First-principles data

Crystal	Symmetry	Functional	Result
Mg2MnSnO6	C2/m	r2SCAN+U+rVV10	E_form -2.33 eV atom⁻¹
HfPS6Sb	P21, no. 4	r2SCAN+rVV10	mass per unit volume 3.65 g/cm³; signed distance to the hull of all other phases (positive above) 32 meV per atom; cohesion energy 4.28 eV atom⁻¹
SV	P63/mmc, no. 194	G₀W₀@HSE06	spin-conserving Eg^dir (G0W0/HSE06) 2.59 eV; spin splitting of the conduction band edge (HSE06+G0W0) 0.00 eV; HSE06+G0W0 band gap 2.56 eV; exchange splitting of the valence band maximum from G0W0 on top of HSE06 0.00 eV
Ba5Zr2P3	P21/c	r²SCAN	maximum atomic magnetic moment μ_max 0.06 μB; Js 0.00 T; magnitude of the spin polarization at the Fermi level 0.00 %